At the DFT (r2SCAN) level, Pt2CdCu (P4/mmm) shows a volume of 15 Å³ per atom.
According to DFT (PBEsol), MoVN2 (P-6) has a lowest optical phonon at the zone centre (negative if imaginary) of 220.6 cm⁻¹, a resistivity from phonons at 300 K (in the basal plane) of 13.22 μΩ cm, a resistivity from phonons at 300 K (along c) of 10.34 μΩ cm, an electron-phonon coupling constant λ of 0.363 and an electrons' mean free path at 300 K of 7.689 nm.
At the DFT (PBEsol) level, VPtGe (P21/m) ((100) plane strained biaxially by +4.5%) shows a density of states within about 0.2 eV of the Fermi level of 0.598 states/eV per atom, an energy relative to the unstrained cell of 40.76 meV/atom and a mean in-plane stress, positive in tension of 9.003 GPa.
According to DFT (r2SCAN), CdBeSSe (P3m1) has a volume of 21 Å³ per atom.